Simulation summary

crystal  symmetry  method  result  observed
FeCo  Fd-3m  DFT (r2SCAN)  energy of formation -0.10 eV/atom  -
S  Pnnm  r2SCAN+rVV10  density 2.09 g/cm³; energy above competing phases 13 meV/atom; cohesive energy 3.04 eV/atom  density 2.04 g/cm³ (cyclododecasulfur (S12), orthorhombic, single crystal); S (Fddd): cohesive energy 277 kJ/mol (sublimation energy)